Calculated properties

[r²SCAN+rVV10] freestanding ZrO2 membrane with (001) faces and 4 cation layers, derived from the monoclinic P21/c polymorph, surface oxygen replaced by fluorine (2 F per O), 2 O exchanged per side per 27 Å² (remark: not checked against measurements): surface excess stress parallel to the cell edge of length 5.13 Å (positive values indicate tension) = 0.27 N/m, tension-positive surface stress at right angles to the cell's 5.13 Å side = -0.87 N/m, absolute in-plane shear surface stress parallel to the 5.13 Å cell edge = 1.32 N/m